boron nitride (F-43m, #216), uniaxially strained by -1.5% along [111] | LDA | energy relative to the unstrained cell 4.226 meV/atom | uniaxial stress, positive in tension -15.89 GPa
Ge2CO6 (C2), -1.6% biaxial strain in the (001) plane | PBEsol | energy relative to the unstrained cell 2.212 meV/atom | mean in-plane stress, positive in tension -1.826 GPa
WMoS2Se2 (P-6m2, #187), (0001) in-plane biaxial strain of -1.5% | PBE+D3(BJ) | energy relative to the unstrained cell 7.240 meV/atom | mean in-plane stress, positive in tension -4.133 GPa
Ta3Ge4Si2 (C222, #21), uniaxially strained by +1% along [001] | PET-MAD-S 1.6 (machine-learned potential) | energy relative to the unstrained cell 1.525 meV/atom | uniaxial stress, positive in tension 3.186 GPa
WCrO4 (Cmmm, #65), +1.5% strain along the [001] axis, no transverse cell relaxation | MACE-MPA-0 (machine-learned potential) (remark: doubtful: it relaxed to a cell whose proportions differ from the given one's by over 8%) | energy relative to the unstrained cell 3.251 meV/atom | uniaxial stress, positive in tension 6.057 GPa
SiGe (Pmma, #51), (010) in-plane biaxial strain of -1% | Tersoff (force field) | energy relative to the unstrained cell 2.605 meV/atom | mean in-plane stress, positive in tension -1.991 GPa
bismuth oxyselenide (I4/mmm, #139), +1.5% shear, axes [100] and [001] | PBE | energy relative to the unstrained cell 0.133 meV/atom | shear stress 0.153 GPa
Ga2AlAs3 (Imm2, #44), (001) in-plane biaxial strain of +1% | PET-OMAD-S+D3(BJ) (machine-learned potential) | energy relative to the unstrained cell 1.341 meV/atom | mean in-plane stress, positive in tension 0.961 GPa
CaMg14Nb (P-6m2, #187), (0001) in-plane biaxial strain of +0.8% | PET-OMat-S (machine-learned potential) | energy relative to the unstrained cell 0.787 meV/atom | mean in-plane stress, positive in tension 0.673 GPa
cementite (iron carbide) (Pnma, #62), uniaxially strained by +1% along [001] | SevenNet-0 (machine-learned potential) | energy relative to the unstrained cell 0.485 meV/atom | uniaxial stress, positive in tension 1.669 GPa
Ca2Pb3SnSb2 (P-4m2), +2.25% shear strain between [110] and [001] | PET-OMAD-S (machine-learned potential) | energy relative to the unstrained cell 0.901 meV/atom | shear stress 0.466 GPa
HfTiS4 (P-3m1), +1% biaxial strain in the (0001) plane | PET-OMat-S+D3(BJ) (machine-learned potential) | energy relative to the unstrained cell 1.927 meV/atom | mean in-plane stress, positive in tension 1.536 GPa